Calculated properties

When the (1 0 0) facet of tetragonal Cs2InAlBr4Cl2 in #139 (15.8-Å-thick slab) is calculated with WC (remark: doubtful: the cells may differ in a second way, such as a distortion that only some of them made, so their differences needn't come from the stated change), the calculated band gap is 3.30 eV.
When a V_{Mo} (q = 0) center in monoclinic ZrMoSe2Te2 in #6 (24-site supercell) is calculated with r²SCAN+rVV10, the density of states within about 0.4 eV of the Fermi level is 0.579 states/eV per atom.
When a V_{W} (q = 0) center (site 1 of 4) in trigonal W4SSe7 in #156 (36-site supercell) is calculated with PBE+D3(BJ) (remark: doubtful), the net spin moment of the cell is 0.374 μB and the largest spin moment on one atom is 0.045 μB.
When the (11-20) facet of trigonal AuCuSnBi in #156 (6.5-Å-thick slab) is calculated with r²SCAN, the surface energy is 0.65 J/m2.
We ran PBE on a V_{C} (q = 0) center in hexagonal Ti2InC in #194 (32-site supercell) and found that its density of states within about 0.4 eV of the Fermi level is 0.469 states/eV per atom.
We ran GLLB-SC on monoclinic Sb4SSeTe4 in #8 and found that its hole mass (harmonic mean over directions) is 0.091 m_e.
When monoclinic Cd5HgSe3Te3 in #8 is calculated with PBEsol, the formation energy is -0.41 eV/atom.
We ran r²SCAN on Ni6AsP2 in P-6 (remark: doubtful: it includes the strain energy of another functional's geometry) and found that its energy of mixing from Ni2P and Ni2As in the P-62m structure is -15.17 meV/atom.
When a V_{F} (q = 0) center (site 2 of 2) in orthorhombic rubidium tetrafluoroborate in #63 (36-site supercell) is calculated with HSE06@PBE, the calculated widest gap near the Fermi level is 6.206 eV, the calculated gap between filled and empty levels is 2.801 eV, the net spin moment of the cell is 1 μB and the largest spin moment on one atom is 0.128 μB.
When the (1 0 0) facet of orthorhombic Mg3RuC4 in #71 (8.5-Å-thick slab) is calculated with PBEsol, the mean distance to the nearest neighbour is 1.799 Å, the distance between the film's outermost nuclei is 6.905 Å and the shortest distance between two atoms is 1.303 Å.
We ran LDA on a sheet of GeBiSbTe4 in R3m (1 layer) and found that its formation energy is -0.08 eV/atom.
We ran PBE on the (1 1 0) facet of bct tin in #139 (10.0-Å-thick slab) (remark: doubtful) and found that its surface energy is 0.34 J/m2. Experiment gives Sn (I41/amd) a mean surface energy of 0.68 J/m² (polycrystal).